Calculated properties

ordered GeS$_{0.25}$Se$_{0.75}$ (space group Pm) by rev-vdW-DF2 → harmonic average of the effective mass of holes over crystal directions 0.537 m₀, shear modulus (VRH average) 18.54 GPa, VRH Young's modulus 46.04 GPa, VRH Poisson's ratio 0.242
In$_2$Al$_2$BAs$_5$ (space group Cm) by PBEsol → harmonic average of the effective mass of holes over crystal directions 0.100 m₀
BiSbSe$_3$, two-dimensional crystal by PBE+D3(BJ) → harmonic average of the effective mass of holes over crystal directions 1.428 m₀
1T-HfSe$_2$ by PBEsol (remark: doubtful: the gap is so narrow that the bands may be inverted) → harmonic average of the effective mass of holes over crystal directions 0.263 m₀
KLiBi2O6 (space group R32) by r²SCAN → harmonic average of the effective mass of holes over crystal directions 2.802 m₀
SiS2 (space group P21/c) by r2SCAN+rVV10 → harmonic average of the effective mass of holes over crystal directions 1.398 m₀
AgIO3 (space group P63) by PBE+D3(BJ) → harmonic average of the effective mass of holes over crystal directions 2.885 m₀
Al$_7$InP$_4$As$_2$Sb$_2$ (space group Cm) by PBEsol → harmonic average of the effective mass of holes over crystal directions 0.260 m₀, energy relative to the composition-weighted average of In$_4$P$_2$AsSb and Al$_4$P$_2$AsSb in their Pm forms 4.453 meV per atom
ordered Ga$_{0.2}$Al$_{0.8}$Sb (space group R3m) by LDA → harmonic average of the effective mass of holes over crystal directions 0.123 m₀
LiAg$_2$Cu$_2$Cl$_5$ (space group Cm) by PBE (remark: doubtful) → harmonic average of the effective mass of holes over crystal directions 2.692 m₀
ZnPS$_3$ (space group C2/m), two-dimensional crystal, 1 layer by BLYP+D3 → harmonic average of the effective mass of holes over crystal directions 0.478 m₀
B$_2$NP (space group R3m) by LDA → harmonic average of the effective mass of holes over crystal directions 0.305 m₀
Hf$_2$GeN$_2$O$_3$ (space group Cmc2$_1$) by r2SCAN+rVV10 (remark: doubtful) → harmonic average of the effective mass of holes over crystal directions 2.155 m₀
MgZnGe$_2$O$_6$ (space group R3) by r²SCAN → harmonic average of the effective mass of holes over crystal directions 2.193 m₀
alpha-Hg$_2$MoO$_4$ (space group C2/c) by r2SCAN+rVV10 → harmonic average of the effective mass of holes over crystal directions 0.558 m₀
CuGaSSe (space group Cc) by PBE → harmonic average of the effective mass of holes over crystal directions 0.208 m₀, shear modulus (VRH average) 31.97 GPa, VRH Young's modulus 82.72 GPa, VRH Poisson's ratio 0.294, longitudinal sound velocity v$_l$ (polycrystalline) 4.745 km/s